First-principles data

| formula | space group | functional | result |
|---|---|---|---|
| iron titanium oxide (Fe5TiO9) | P3c1 | r²SCAN | theoretical density 5.17 g/cm3; E_hull (compound itself excluded from the hull) 24 meV atom⁻¹; cohesive energy per atom 5.54 eV atom⁻¹; DOS(E_F) 0.41 per eV per atom |
| BO | I-42d | r²SCAN | theoretical density 1.54 g/cm3; E_hull (compound itself excluded from the hull) 423 meV atom⁻¹; cohesive energy per atom 6.21 eV atom⁻¹ |